First-principles data

DFT (r2SCAN) run on amorphous phase of In-Ga-Zn-O with 1:3:6 cation stoichiometry, O atom (bonded to 2 Ga at 1.76 to 1.80 Å), melt-quench model no. 1, without defects (remark: such values missed their lab check; a learned potential made the glass; the sign means little, as η is near 1) finished: C_Q(¹⁷O) = -5.08 MHz, ηQ = 0.92
dielectric-dependent range-separated hybrid r²SCAN run on single Ti adatom on a freestanding 1T-HfS2 monolayer (remark: such values missed their lab check) finished: charge-state transition level (+2/+1) referenced to the VBM = 1.42 eV, charge-state transition level (+2/+1) under the CBM = 1.63 eV, ε(+2/+1) − E_vac = -6.07 eV, charge-state transition level (+1/0) referenced to the VBM = 2.19 eV, donor ionization energy (+1/0) = 0.86 eV, ε(+1/0) − E_vac = -5.30 eV
hybrid DFT (HSE06) run on N on O's site in amorphous InGaZnO4 of low density (5.24 g/cm³), at an O site originally bonded to Ga at 1.80 Å, Ga at 1.87 Å, Zn at 1.95 Å (remark: a learned potential made the glass; not checked against measurements, and a related check on crystals missed; a single hole may be bound too weakly; one site in one model) finished: donor ionization energy (+1/0) = 1.44 eV, charge-state transition level (0/-1) under the CBM = 0.55 eV, charge-state transition level (+1/0) referenced to the VBM = 0.92 eV, acceptor ionization energy (0/-1) = 1.81 eV
r²SCAN on HSE06 geometries run on β-silicon nitride (P6_3/m, #176), substitutional P on the Si site adjacent to substitutional P on the Si site (PSi–PSi), charge -1, spin 1/2, about C1 symmetry, nucleus: N with 2 Si at 1.64 Å, 2.45 Å from the atom with the most spin (remark: this charge is never the stable one) finished: CQ(¹⁴N) = -1.34 MHz, net spin within the atom's Voronoi cell = 0.104 electrons
r²SCAN with half a core hole run on amorphous In-Ga-Zn oxide (In:Ga:Zn = 4:1:1), O atom (neighbours In at 2.08 Å (which has 5 O), In at 2.16 Å (6 O), In at 2.17 Å (6 O), In at 2.50 Å (6 O)), defect-free, quenched sample 2, 1 eV broadening, energy scale calibrated to ZnO's measured peak (remark: not checked against measurements; a learned potential made the glass) finished: O K-edge XANES peak height (absolute cross section, peak 1 of 2) = 1.06 Mb, oxygen K-edge photoabsorption cross section at peak 2 of 2 = 0.86 Mb
binary-encounter-Bethe (BEB) theory on Hartree-Fock orbitals with an ωB97M-V threshold run on gaseous SbO(OH), name: hydroxooxoantimony (remark: not checked against measurements) finished: total ionisation cross section σ_ion for 100 eV electrons = 7.02 Å², total ionisation cross section σ_ion for 200 eV electrons = 5.75 Å², total ionisation cross section σ_ion for 500 eV electrons = 3.46 Å², total ionisation cross section σ_ion for 1000 eV electrons = 2.12 Å²
rev-vdW-DF2//r²SCAN+rVV10 run on O-precovered Mo(110) (θ = 0.5 ML, threefold hollows, 2×1 structure), H2 adsorbed, lateral cell area: 1.12 nm² (remark: not checked against measurements) finished: molecular adsorption energy, E(surface + molecule) − E(surface) − E(molecule) = -0.03 eV
HSE06 ΔSCF run on Al2O3 on Al0.25Ga0.75N(0001), N atom (bonded to 1 Al at 1.91 Å and 3 Ga at 1.94 to 1.97 Å; 3.2 Å from the defect's centre; 6.1 Å into the Al0.25Ga0.75N from the interface at the N face (000-1) of Al0.25Ga0.75N) at an N vacancy (charge +1; 6.1 Å into the Al0.25Ga0.75N from the interface at the N face (000-1) of Al0.25Ga0.75N) in a stack (remark: atoms' shifts narrowly missed their lab check; one small model of the interface; the glass has partly ordered) finished: change in the same atom's N 1s binding energy on introducing the defect = 0.43 eV
DLPNO-CCSD(T)/CBS//B3LYP-D4 plus ωB97M-V/SMD solvation run on SiF3(NHSiH3) + NH2OH reaction yielding SiF3(ONH2) + SiH3(NH2) in water, 1 mol dm⁻³ in pure water, undissociated forms, no explicit solvent (remark: checked against only a few measurements) finished: Gibbs free energy of reaction at 25 °C = -13.8 kJ/mol
r²SCAN+rVV10 run on Cu(111) (clean surface), surface Cu atom (bonded to 9 Cu, and to F of the adsorbate; level with the adsorbate-free surface's top heavy atom; one of 6 alike) beside reacted SF6 (split into F3S (with no bond to the surface) and 3 × F (on Cu)), at a coverage of 1.14/nm² (remark: other products may be lower) finished: lower end of the Cu–Cu bond-length range = 2.48 Å, longest Cu–Cu bond length = 2.58 Å, distance from surface Cu to the bonded F atom of the adsorbate = 2.10 Å
RPBE ΔSCF on r²SCAN+rVV10 geometries run on (2×2) phase of fcc-site O on Ir(111) at 1/4 ML coverage, surface O atom (bonded to Ir, and to C of the adsorbate; 0.8 Å above the adsorbate-free surface's top heavy atom) beside reacted pyridine (split into C5H4N (on Ir and O) and H (on Ir)), at a coverage of 0.98/nm² (remark: its lab check passed, but had no case like this; other products may be lower) finished: BE(O 1s) relative to the Fermi edge with single-line experimental calibration = 530.80 eV
LAK on r²SCAN geometries run on non-crystalline Ga-Zn oxide of metal composition Ga:Zn = 1:1, O atom (bonded to 2 Ga and 2 Zn; 2.54 Å from the defect) at interstitial H (charge -1; as H on metal; nearest metals Zn at 1.7 Å, Zn at 1.9 Å, Ga at 2.4 Å, Ga at 3.2 Å and Zn at 3.3 Å) (remark: such values missed their lab check; a learned potential made the glass; usually not the lowest form at this charge) finished: C_Q(¹⁷O) = 2.54 MHz